| Formula | Space group | System | Theory | Result |
|---|---|---|---|---|
| In$_{4}$Al$_{2}$N$_{3}$As$_{3}$ | No. 156 | pressure: 1.5 GPa | DFT-PBEsol | electronic density of states near the Fermi level (within about 0.4 eV) 0.136 states/eV per atom |
| HfMn$_{3}$Zn$_{8}$ | No. 156 | - | SCAN+rVV10 | electronic density of states near the Fermi level (within about 0.4 eV) 0.502 states/eV per atom; spin polarisation near the Fermi level -49.03 %; largest atomic spin magnetic moment 3.974 Bohr magnetons |
| TaMnRh$_{2}$ | No. 123 | - | DFT-PBEsol | electronic density of states near the Fermi level (within about 0.4 eV) 0.862 states/eV per atom; spin polarisation near the Fermi level 28.28 %; isotropic shear modulus μ (Hill approximation) 82.83 GPa; E$_{Hill}$ 221.3 GPa; second-order elastic constant C$_{11}$ 317.8 GPa; second-order elastic constant C$_{12}$ 147.3 GPa |
| HfSn$_{3}$S$_{4}$Se$_{2}$Te$_{2}$ | No. 8 | (001) in-plane biaxial strain of -2.4% | HSE06+D3(BJ) | electronic density of states near the Fermi level (within about 0.4 eV) 0.148 states/eV per atom |
| MgAl2Nb6C3 | Cm | Cm order with 33% unlike pairs | hybrid DFT (HSE06) | electronic density of states near the Fermi level (within about 0.4 eV) 0.331 states/eV per atom |
| Hf$_{5}$PbSe$_{8}$ | No. 12 | - | rVV10 | electronic density of states near the Fermi level (within about 0.4 eV) 0.486 states/eV per atom |
| ordered Ag$_{4}$Al$_{1.5}$Ga$_{1.5}$ | No. 6 | ordered Pm structure with 42% unlike-atom pairs | DFT-PBEsol | electronic density of states near the Fermi level (within about 0.4 eV) 0.285 states/eV per atom; energy relative to the Pm ordering with 67% unlike pairs -0.731 meV/atom |
| VAl2Fe | Cmme | - | DFT (r2SCAN) | electronic density of states near the Fermi level (within about 0.4 eV) 0.870 states/eV per atom |